Calculated properties

Within r2SCAN, an O atom (neighbours Ga at 1.84 Å (which has 3 O), Zn at 1.94 Å (4 O), In at 2.08 Å (5 O); 2.92 Å from the defect) at an O vacancy holding one H (charge 0; as H on metal; the missing O was bonded to 2 Ga and 1 Zn; nearest metals Ga at 1.7 Å, Zn at 2.0 Å, Ga at 2.3 Å, Zn at 3.2 Å and Ga at 3.3 Å) in a-InGaZnO (In:Ga:Zn = 1:3:6) (remark: not checked against measurements; a learned potential made the glass; this form is never the stable one in HSE06) is found to have a ¹⁷O Fermi contact term of -34.8 MHz, a principal ¹⁷O hyperfine coupling constant of smallest magnitude of -17.1 MHz, a ¹⁷O HFC tensor principal value of intermediate magnitude of -17.6 MHz and a principal ¹⁷O HFCC (largest in magnitude) of -69.8 MHz.
Within rev-vdW-DF2, the saddle point for N diffusing into stepped Rh(211) (the least strongly bound of 5.6 N/nm² adsorbed atoms (4 per cell), the others staying on the surface, on the path between its preferred site in the top 2.15 Å and its preferred site 2.15 to 4.3 Å below the surface) is found to have a vertical position of N above the clean surface's outermost atoms of -3.30 Å, a N–Rh nearest-neighbour distance of 1.82 Å, a minimum separation between this N and the remaining N adatoms of 4.27 Å and a net charge on nitrogen (Bader partitioning) of -0.75 e.
Within RPBE//rev-vdW-DF2, the reaction Al(EtCp)I2* → Al(EtCp)I* + I* on Al-terminated Ni2Al3(10-11) is found to have an E<sub>a</sub>,app (from the gas-phase reactant) of -1.19 eV.
Within r2SCAN + T-matrix and Boltzmann transport, Ir on C's site in 4H-SiC (space group P63mc) (4H polytype, quasi-cubic (k) C site, charge -1, Ir relaxed off the site, no free-carrier scattering, 1e20 defects/cm³) (remark: this method missed its lab check on dopants that give free carriers) is found to have an average phonon-defect scattering rate at 2 THz due to the mass difference only of 4.9 ns⁻¹, an average phonon-defect scattering rate at 3 THz due to the mass difference only of 64 ns⁻¹, an average phonon-defect scattering rate at 4 THz due to the mass difference only of 810 ns⁻¹, an average phonon-defect scattering rate at 6 THz due to the mass difference only of 140 ns⁻¹, an average phonon-defect scattering rate at 8 THz due to the mass difference only of 63 ns⁻¹ and an average phonon-defect scattering rate at 12 THz due to the mass difference only of 80 ns⁻¹.
Within r2SCAN, interstitial hydrogen near the interface between amorphous HfO<sub>2</sub> and the underlying amorphous Al<sub>2</sub>O<sub>3</sub> (amorphous Al<sub>2</sub>O<sub>3</sub> layer, 1.0 Å away from interface 1, bonded to 1 oxygen when the charge is +1, and to 1 aluminum and 1 hafnium when it is -1) (remark: one site in one model; the H stays a proton, with its electrons on the stack's own atoms; the same calculation in HSE06 missed its lab check) is found to have a spacing of the (q/q−1) and (q+1/q) charge transition levels, U_eff = ε(q/q−1) − ε(q+1/q), at q = 0 of -2.61 eV.
heavily bismuth-doped ZnO (P63mc, 6.25% of the zinc replaced, 2.6×10²¹ dopant atoms/cm³) (neutral dopants in a periodic supercell, undoped r2SCAN lattice parameters, without SOC) was studied in HSE06 on r2SCAN geometries (remark: not checked against measurements), where its shift of the valence band maximum on doping, referenced to the host atomic cores equals 0.006 eV, its valence-band-edge spectral weight after doping equals 80 %, its VBM weight on Bi equals 0.1 %, its doping-induced conduction band edge shift (aligned at the host cores) equals 0.451 eV, its spectral weight P<sub>Km</sub>(k) of the conduction band edge state equals 63 % and its fraction of the conduction band edge state on bismuth equals 9.8 %.
Within RPBE on r2SCAN geometries, one impact of a neutral 50 eV Ar atom on clean Ge(100) (p(2×2), buckled dimers) (along the normal, straight-in line passing 0.78 Å from Ge (z = −3.0 Å) and 1.28 Å from Ge (z = −4.4 Å), z from the top, slab at 0 K, when the projectile feels its largest force) (remark: not checked against measurements; one trajectory, not a mean) is found to have a relative potential energy (reference: substrate at rest, projectile far from the surface) of 24.52 eV.
Within DD-PBE0 on HSE06 geometries, a Sc substitutional on Mg adjacent to a Ti substitutional on Mg (Sc<sub>Mg</sub>–Ti<sub>Mg</sub>) in magnesium oxide (MgO) (charge 0, spin 3/2, about C2v symmetry, nucleus: Ti with 6 O at 2.17 to 2.23 Å, part of the defect and with the most spin) (remark: not checked against measurements; the sign means little, as η is near 1) is found to have a quadrupole coupling constant eQV_zz/h for titanium-47 of -22.5 MHz.
Within r2SCAN, a S substitutional on N adjacent to a Zn substitutional on Ga (S<sub>N</sub>–Zn<sub>Ga</sub>) in gallium nitride (GaN) (charge 0, Cs symmetry, local vibrational mode: the highest of 3, mainly a stretch of Ga-S, in a phonon gap) (remark: its lab check passed, but had no case like this) is found to have a harmonic vibrational frequency of 415 1/cm and a harmonic vibrational wavenumber after ³²S → ³⁴S isotopic substitution at the S atom of the defect of 406 1/cm.
Within PBEsol, anatase TiO<sub>2</sub> co-doped with 1 Ga substituting for Ti and 1 interstitial Li per 16 formula units (lowest-energy configuration found, zero stress) (remark: the same calculation in r2SCAN+rVV10 missed its lab check; the rutile cell can't hold a distortion that may lower it; these methods wrongly put other TiO2 phases below rutile) is found to have an energy with the rutile phase taken as zero of -60.9 meV per formula unit.
Within HSE06 on r2SCAN geometries, an O atom (bonded to 1 In, 1 Ga and 2 Zn; 2.88 Å from the defect) at interstitial H (charge -1; as a hydroxyl; nearest metals Zn at 2.3 Å, In at 2.5 Å, Ga at 2.8 Å, In at 3.0 Å and Zn at 3.2 Å) in a-InGaZnO (In:Ga:Zn = 5:1:6) (remark: such values missed their lab check; a learned potential made the glass; it may ionize in a larger cell; metals trap two of the electrons, and in HSE06 such forms are almost never as stable as charge +1; includes a lasting rearrangement of the glass) is found to have an oxygen-17 quadrupolar coupling C_Q of -2.22 MHz.
the reaction HCOOH* → CHOH* + O* on Ru(0001) precovered with 2.9 CH2CHCH2 per nm² (1.02 nm² cell) was studied in r2SCAN+rVV10//rev-vdW-DF2 (remark: the same calculation in rev-vdW-DF2 missed its lab check on clean surfaces' barriers; any barrier to entering the layer is left out), where its E<sub>a</sub>,app (from the gas-phase reactant) equals -0.27 eV.
CF4 adsorbed on bare Ni(111) (coverage 1.20 per nm², intact) was studied in r2SCAN+rVV10, where its E<sub>def</sub>,surf equals 0.00 eV, its ΔE<sub>def</sub> of the adsorbate equals 0.00 eV, its adsorbate-surface interaction energy E<sub>int</sub> at the adsorbed geometry equals -0.23 eV, its E<sub>ads</sub>,nl (nonlocal dispersion part of the adsorption energy) equals -0.18 eV, its change in vibrational zero-point energy (ZPE) due to adsorption equals 0.01 eV and its highest normal-mode wavenumber of the adsorbate in the harmonic approximation equals 1245 1/cm.
Within r2SCAN + T-matrix and Boltzmann transport, Na on Al's site in AlSb (space group F-43m) (charge -2, no free-carrier scattering, 1e20 defects/cm³) (remark: this method missed its lab check on dopants that give free carriers) is found to have a κ<sub>L</sub> (300 K, defect mass perturbation only) of 62.1 W/m-K.
the gas-phase ligand exchange Rh(hfac)(CO)2 + Si2H6 → RhH(CO)2 + CF3C(O)CHC(CF3)OSiH2SiH3 (hfac: hexafluoroacetylacetonate) was studied in PBE0-D3(BJ)//ωB97X-D3(BJ) (remark: not checked against measurements), where its enthalpy of reaction at 298 K equals 122.7 kJ/mol.
Within rev-vdW-DF2 with HSE06 band edges, Br on O's site in Dy2O3 (space group Ia-3) (with the pure elements as reservoirs) (remark: not converged with the cell's size; the guest's 4f shell is frozen; not checked against measurements) is found to have a midgap formation energy of 4.10 eV and a most stable charge state with the Fermi level at midgap of 1 e.
Within HSE06, a Si atom (bonded to 1 O at 1.62 Å and 3 Si at 2.32 to 2.35 Å; bonded to the added O; 4.7 Å into the Si from the Si/SiO2 interface at the channel's upper face) at interstitial O (charge 0; 3.5 Å into the Si from the Si/SiO2 interface at the channel's upper face) in a stack of HfO<sub>2</sub>/SiO<sub>2</sub> on a (001)-oriented silicon substrate (remark: one small model of the interface) is found to have a ground-state Si partial charge from intrinsic atomic orbitals of 0.58 e.
An ordered monolayer of the thiol C12H10S (R-SH → RS* + H*, R = biphenyl-4-yl, H* on a surface anion) on bare rutile SnO2(110) (4.66 molecules per nm², 2 per cell) was studied in r2SCAN+rVV10 on rev-vdW-DF2 geometries (remark: this kind of calculation missed its lab check; sensitive to the slab's thickness; such changes were mostly too negative; may be far off, as the layer closes the slab's gap), where its coating-induced vacuum level shift without band bending equals -2.09 eV.
Vacancy-mediated Hf diffusion in trigonal ditantalum nitride (Ta<sub>2</sub>N) (space group P-31m, no. 162) (on the Ta sublattice, in a pair with one Ta vacancy) was studied in r2SCAN (remark: not checked against measurements; activation energies built on it missed their lab check), where its in-plane migration barrier, (001) plane equals 3.72 eV, its upper bound on the 3D migration barrier equals 4.40 eV and its highest saddle-point energy for solute jumps, relative to the most stable solute–vacancy pair equals 3.72 eV.
A Zn atom (bonded to 3 O and 1 H; to 4 O without the defect; 1.83 Å from the defect) at an O vacancy holding one H (charge +1; as H on metal; the missing O was bonded to 1 Ga and 3 Zn; nearest metals Zn at 1.9 Å, Zn at 1.9 Å, Ga at 2.0 Å, Zn at 2.4 Å and Zn at 3.7 Å) in amorphous gallium-zinc oxide (1:1 Ga:Zn) was studied in r2SCAN (remark: not checked against measurements; a learned potential made the glass; without the cell's charged background, about 0.2 eV higher per unit of positive charge; with the core hole its sign may differ), where its initial-state chemical shift of the Zn 1s binding energy from its mean in the defect-free film equals 0.92 eV and its Zn 1s binding energy shift in the initial-state approximation, relative to the same atom without the defect equals 0.94 eV.
Within r2SCAN on HSE06 geometries, a C substitutional on N adjacent to a C substitutional on N (C<sub>N</sub>–C<sub>N</sub>) in c-boron nitride (charge +1, spin 1/2, about C2v symmetry, nucleus: B with 3 N at 1.56 to 1.57 Å and 1 C at 1.57 Å, 1.57 Å from the atom with the most spin, mean of 4 alike) (remark: in a test radical the isotropic part was over 25% off the all-electron value) is found to have an a<sub>iso</sub>(¹¹B) of -7.90 MHz and a dipolar hyperfine coupling T of ¹¹B (A∥ = a<sub>iso</sub> + 2T) of 0.95 MHz.
Within DD-PBE0 on HSE06 geometries, C on O's site next to Nb on Zr's site in monoclinic ZrO2 (space group P21/c) (charge 0, spin 1/2, on the O site with 4 Zr at a mean 2.21 Å, about C1 symmetry) (remark: this charge is never the stable one) is found to have a sum of C atomic spin populations of 0.69 electrons, a sum of Nb atomic spin populations of -0.01 electrons, a sum of O atomic spin populations of 0.21 electrons and a sum of Zr atomic spin populations of 0.11 electrons.
Within r2SCAN molecular dynamics, the recoil ejection of Si(CH3)3 from the surface of amorphous SiO<sub>2</sub> with 2.1 OSiMe3 and 2.1 OH groups per nm² (one run with Si(CH<sub>3</sub>)<sub>3</sub> recoiling as a unit at an initial 11.59 eV along the outward normal, bound to the surface by 1 Si–O bond, its Si starting 2.09 Å below the uppermost atom, 1.45 nm² supercell at 0 K) (remark: a learned potential made the glass) is found to have an atomic-sphere magnetic moment of the Si(CH<sub>3</sub>)<sub>3</sub> group at t = 10.3 fs of 0.00 μ_B, an atomic-sphere magnetic moment of the Si(CH<sub>3</sub>)<sub>3</sub> group at t = 20.8 fs of 0.00 μ_B, an atomic-sphere magnetic moment of the Si(CH<sub>3</sub>)<sub>3</sub> group at t = 31.3 fs of 0.00 μ_B, an atomic-sphere magnetic moment of the Si(CH<sub>3</sub>)<sub>3</sub> group at t = 44.8 fs of 0.00 μ_B, an atomic-sphere magnetic moment of the Si(CH<sub>3</sub>)<sub>3</sub> group at t = 61.3 fs of 0.00 μ_B and an atomic-sphere magnetic moment of the Si(CH<sub>3</sub>)<sub>3</sub> group at t = 80.8 fs of 0.00 μ_B.
Within r2SCAN with a full core hole, an O atom (neighbours Zn at 1.93 Å (which has 3 O), Zn at 1.94 Å (4 O), Zn at 1.95 Å (4 O), Zn at 2.15 Å (4 O)) in amorphous Ga-Zn oxide (Ga:Zn = 1:5) (defect-free, quenched sample 5, 1 eV broadening, energy scale calibrated to ZnO's measured peak) (remark: not checked against measurements; a learned potential made the glass) is found to have an O K-edge XANES peak height (absolute cross section, peak 1 of 3) of 0.95 Mb, a X-ray absorption cross-section σ at the 2nd of 3 O K-edge peaks of 0.86 Mb and an O K-edge absorption cross section at the 3rd of 3 peaks of 0.62 Mb.